LiF(100), ligand transfer F* + Al(NMe2)3 → NMe2* + AlF(NMe2)2, which hands NMe2 to a top Li atom (originally bonded to 5 F), 1.18 nm² cell | r2SCAN+rVV10 (remark: the saddle may be that of another motion) | zero-point correction to the activation barrier (from the adsorbed state) 0.00 eV | zero-point correction to the transition-state energy (relative to the separated reactants) 0.01 eV
fully passivated Ge(100)-2×1 with one OH on each dimer atom along one side of the row and one H on each along the other, band of the bend of OH bonded to Ge (the lower in wavenumber of 2 such; one mode per cell) at the reacting site after the step O-H* + Hf(NEtMe)4 → O-Hf(NEtMe)3* + HNEtMe, 1.3 nm² cell | PBEsol (remark: not checked against measurements; the product may have lower forms) | infrared intensity (per cell, field normal to the surface) 14 km/mol
h-BN, complex formed by a nitrogen vacancy defect and a magnesium atom occupying a boron lattice site, at the measured lattice, charge -1, spin 1/2, about Cs symmetry, nucleus: N with 3 B at 1.47 Å and 1 Mg at 2.34 Å, 4.09 Å from the atom with the most spin | DD-PBE0 on HSE06 geometries | isotropic ¹⁴N hyperfine coupling a 3.74 MHz | axial ¹⁴N hyperfine coupling b (A∥ = a + 2b) 0.57 MHz | quadrupole coupling eQVzz/h of ¹⁴N 0.15 MHz | net spin on the atom (in its Voronoi cell) 0.010 electrons
HfB<sub>2</sub> (No. 191), one Cl atom captured by the Hf monovacancy, Cl next to 4 B and 2 Hf | RPBE on rescaled r2SCAN geometries (remark: not checked against measurements) | binding energy of interstitial Cl to the vacancy (positive if they attract, without zero-point energy) 7.31 eV | binding energy of interstitial Cl to the vacancy (positive if they attract, with zero-point energy from r2SCAN) 7.35 eV
amorphous SiO<sub>2</sub> film on amorphous InGaZnO<sub>4</sub>, W on Ga's site with added H (charge +4; 6.8 Å into the amorphous InGaZnO4 from the interface; nearest its centre are O at 1.1 Å, H at 1.6 Å and W at 1.6 Å) in a stack | PBEsol on HSE06 geometries (remark: atoms' shifts narrowly missed their lab check; one small model of the interface; includes a wider rearrangement of the stack; an unsure alignment) | initial-state O 1s binding-energy shift caused by the defect (one atom 1.1 Å from the defect's centre) 1.03 eV | initial-state O 1s binding-energy shift caused by the defect (one atom 1.7 Å from the defect's centre) 1.77 eV | initial-state O 1s binding-energy shift caused by the defect (one atom 2.3 Å from the defect's centre) 1.68 eV | initial-state O 1s binding-energy shift caused by the defect (one atom 2.4 Å from the defect's centre) 1.25 eV | initial-state Ga 2p binding-energy shift caused by the defect (one atom 2.5 Å from the defect's centre) 1.22 eV | initial-state O 1s binding-energy shift caused by the defect (one atom 2.7 Å from the defect's centre) 2.01 eV
reaction in which H<sub>3</sub>PO<sub>4</sub> cleaves the Zr–N bond of Zr(OH)<sub>3</sub>-NH<sub>2</sub>, a model fragment of an oxidised zirconium nitride surface, in an aqueous medium, 3 further explicit waters, etchant at 1 mol/L, an alternative to the lowest path found, a path on which the metal first binds the new group | ωB97M-V/SMD//B3LYP-D4 (remark: this method missed its lab check; the metal has fewer neighbors than in many solids, so may react far more easily than its film; the metal may hold too few waters; ωB97M-V's barriers on metals are below measured ones) | Gibbs energy barrier at 25 °C (largest rise from the reactants or any minimum reached first) 58.4 kJ/mol
zinc blende InP, chlorine hopping between interstitial positions, path: the lowest for long-range travel, charge -1 | r2SCAN (remark: this method missed its lab check) | migration volume (positive if pressure raises the barrier) 3.1 Å³ | slope of the migration barrier with tensile biaxial strain in the (001) plane (minimum over orientations) -31 meV/% | slope of the migration barrier with tensile biaxial strain in the (001) plane (maximum over orientations) -3 meV/% | slope of the migration barrier with tensile strain under uniaxial stress along [110] (minimum over orientations) -40 meV/% | slope of the migration barrier with tensile strain under uniaxial stress along [110] (maximum over orientations) 31 meV/%
ZB GaAs, complex formed by a silicon atom occupying a gallium lattice site and an oxygen atom occupying an arsenic lattice site, charge -1, spin 1/2, about Cs symmetry, nucleus: As with 4 Ga at 2.43 to 2.53 Å, 2.53 Å from the atom with the most spin, mean of 2 alike | HSE06 (remark: this charge is never the stable one; the isotropic part lacks core polarization; in a test radical the isotropic part was over 25% off the all-electron value) | principal ⁷⁵As hyperfine value (smallest in size) 101 MHz | principal ⁷⁵As hyperfine value (middle in size) 103 MHz | principal ⁷⁵As hyperfine value (largest in size) 133 MHz
interstitial hydrogen near the interface between Si<sub>4</sub>O<sub>5</sub>N<sub>2</sub> and Si(001), 1.3 Å into the Si from interface 1, bonded to 1 N at charge +1, bonded to 1 Si at charge -1 | HSE06 (remark: one site in one model; its rebonding leaves an atom further out short of a bond; its depth differs with its charge; this method missed its lab check) | effective correlation energy U (charge 0) -0.92 eV
w-AlN, complex formed by a magnesium atom occupying an aluminum lattice site and a calcium atom occupying an aluminum lattice site, charge +1, spin 3/2, about Cs symmetry, nucleus: Al with 4 N at 1.86 to 1.91 Å, 3.91 Å from the atom with the most spin, mean of 2 alike | DD-PBE0 on HSE06 geometries (remark: a state with opposed spins is lower; the ground state is unsure) | quadrupole coupling eQVzz/h of ²⁷Al 6.71 MHz | net spin on the atom (in its Voronoi cell) -0.004 electrons
amorphous Ga-Zn oxide (Ga:Zn = 2:1), Zn atom (bonded to 3 O; to 4 O without the defect; 2.09 Å from the defect) at an O vacancy with one H 3.4 Å away (charge +1; as H on metal; the missing O was bonded to 2 Ga and 1 Zn; the metals nearest to the vacant site are Ga at 1.7 Å, Ga at 2.0 Å, Zn at 2.1 Å, Ga at 3.3 Å and Zn at 3.4 Å) | HSE06 on r2SCAN geometries (remark: such values missed their lab check; a learned potential made the glass) | quadrupole coupling C_Q of ⁶⁷Zn 53.0 MHz
In-Zn-O in the amorphous phase (In:Zn at. ratio 5:1), O atom (neighbours In at 2.07 Å (which has 5 O), In at 2.08 Å (5 O), In at 2.08 Å (6 O)), defect-free, quenched sample 6, 1 eV broadening, energy scale calibrated to ZnO's measured peak | r2SCAN with half a core hole (remark: not checked against measurements; a learned potential made the glass) | peak cross-section of the O K-edge absorption (1st of 4 peaks) 1.13 Mb | peak cross-section of the O K-edge absorption (2nd of 4 peaks) 0.65 Mb | peak cross-section of the O K-edge absorption (3rd of 4 peaks) 0.86 Mb | peak cross-section of the O K-edge absorption (4th of 4 peaks) 0.55 Mb
Zr (P63/mmc), Pd migration by the interstitial mechanism | r2SCAN | magnetic moment of Pd (at the transition state) 0 μB | relaxation volume (at the transition state) 19.4 Å³ | shortest Pd-Zr distance (at the transition state) 2.50 Å
C-type Y<sub>2</sub>O<sub>3</sub>, antimony atom occupying an yttrium lattice site, on the Y site with 6 O neighbours at a mean 2.28 Å, net spin 0 μB at charge 0 and 1 μB at charge -1, in a metastable form at charge -1 | r2SCAN (remark: one charge is never the lowest (negative U); this method missed its lab check) | transition level above valence band (0/-1) 4.08 eV | transition level below conduction band (0/-1) 0.59 eV
the reaction Al(C2H5)2(dmap)* → Al(C2H5)(dmap)* + C2H5* on Al-terminated NiAl(100), dmap: 1-dimethylamino-2-propoxide | optB88-vdW//rev-vdW-DF2 (remark: this method puts whole depositions too far uphill) | reaction energy (each species adsorbed separately) -0.72 eV
V_O close to an interface of Si(001)/SiO<sub>2</sub>/La-doped HfO<sub>2</sub>, 1.0 Å into the amorphous HfO2 from interface 2, the first interface of SiO2 with HfO2, total charge +1, reaction: H in the O vacancy → the vacancy + H on a nearby anion | HSE06 + transition-state theory with a kT/h prefactor (remark: one path at one site in one model; an end point may not be fully relaxed; may include a change elsewhere in the stack; not checked against measurements) | log10 of the zero-point-corrected reverse rate per second (at 125 °C) 6.4 | log10 of the zero-point-corrected reverse rate per second (at 400 °C) 9.3
H_i near the SiO<sub>2</sub>/Si-strained Si<sub>0.5</sub>Ge<sub>0.5</sub>(001) interface, 0.4 Å into the amorphous SiO2 from interface 2, bonded to 1 Si at charge +1, bonded to 1 Si at charge -1, Fermi level at the VBM of Si0.5Ge0.5, against H2 molecules | r2SCAN (remark: one site in one model; its rebonding leaves an atom further out short of a bond; not checked against measurements) | formation energy (charge 0) 1.19 eV
In-Zn-O in the amorphous phase (In:Zn at. ratio 2:1), O atom (bonded to 2 In and 2 Zn; 2.47 Å from the defect) at interstitial H (charge -1; as H on metal; nearest metals In at 1.8 Å, Zn at 2.2 Å, Zn at 2.5 Å, In at 2.7 Å and In at 3.0 Å) | r2SCAN (remark: not checked against measurements; a learned potential made the glass; usually not the lowest form at this charge; includes a lasting rearrangement of the glass; without the cell's charged background, about 0.2 eV higher per unit of positive charge; with the core hole its sign may differ) | initial-state O 1s binding-energy shift (relative to its element's mean in the defect-free film) -0.30 eV | initial-state O 1s binding-energy shift (relative to the same atom without the defect) -0.22 eV
reaction Si<sub>2</sub>Cl<sub>6</sub>* → 2 SiCl<sub>3</sub>* on Si-terminated TaSi<sub>2</sub>(10-12) precovered with 15.7 F per nm², 1.53 nm² cell | harmonic transition-state theory on RPBE//rev-vdW-DF2 (remark: the surface itself rearranges; the layer rearranges into a lower form than its reference; the layer has a lower arrangement that the search missed; the barrier may be far too high, as the path may not begin at the reactant's lowest pose; counts from the reactant's rearranged layer; the top may be too high, as its layer is in a higher form than the reactant's; the search may have missed a lower arrangement of the layer; may include a further rebuilding of the surface; may be too fast, as any rise to the separated fragments isn't counted; further bonds break past the saddle; the reactant is unbound in this method, so this means little) | log10 of the forward rate constant in s⁻¹ (200 °C) -44.8 | log10 of the forward rate constant in s⁻¹ (300 °C) -34.8 | log10 of the forward rate constant in s⁻¹ (400 °C) -27.8
ZrSi2 (Cmcm), Al migration by the interstitial mechanism, axes c < a < b | r2SCAN | Bader charge of Al (at the transition state) 1.56 e | magnetic moment of Al (at the transition state) 0 μB | relaxation volume (at the transition state) 20.1 Å³ | shortest Al-Si distance (at the transition state) 2.31 Å | shortest Al-Zr distance (at the transition state) 2.73 Å
β-Si<sub>3</sub>N<sub>4</sub>, complex formed by an aluminum atom occupying a silicon lattice site and an aluminum atom occupying a silicon lattice site, charge -1, spin 1/2, about Cs symmetry, nucleus: Al with 4 N at 1.81 to 1.87 Å, part of the defect, 1.87 Å from the atom with the most spin, mean of 2 alike | DD-PBE0 on HSE06 geometries | quadrupole coupling eQVzz/h of ²⁷Al 4.87 MHz | net spin on the atom (in its Voronoi cell) 0.001 electrons
amorphous oxide with a metal composition of In:Ga:Zn = 3:1:1, O atom (bonded to 2 In and 1 Ga; 2.57 Å from the defect) at interstitial H (charge -1; as H on metal; nearest metals In at 1.9 Å, In at 2.0 Å, Zn at 2.7 Å, Ga at 2.9 Å and In at 3.4 Å) | r2SCAN (remark: such values missed their lab check; a learned potential made the glass; usually not the lowest form at this charge; the sign means little, as η is near 1) | quadrupole coupling C_Q of ¹⁷O -5.21 MHz | field-gradient asymmetry η 0.96
amorphous oxide with a metal composition of In:Ga:Zn = 1:1:2, O atom (neighbours Ga at 1.84 Å (which has 4 O), Ga at 1.88 Å (4 O), Zn at 1.95 Å (4 O)), defect-free, quenched sample 7 | HSE06 ΔSCF on r2SCAN geometries (remark: not checked against measurements; a learned potential made the glass) | core-level O 1s binding-energy shift (relative to its element's mean in the defect-free film) 0.47 eV
bare Pt(111) surface, Si atom (in Cl3Si; bonded to 3 Cl, and to Pt of the surface) of reacted SiHCl3 (split into Cl3Si (on Pt) and H (on Pt)), coverage 0.94 per nm² | PBEsol ΔSCF on r2SCAN+rVV10 geometries (remark: its lab check passed, but had no case like this; other products may be lower) | core-level Si 2p3/2 binding energy (from the Fermi level, calibrated to one measured line) 101.35 eV